## Cd2HgZnTe4 (P3m1, No. 156)
DFT (PBEsol) results
bulk modulus: 43 GPa

## Na2Ag3F4Br (Cm, No. 8)
HSE06 hybrid DFT results
E_form: -1.57 eV per atom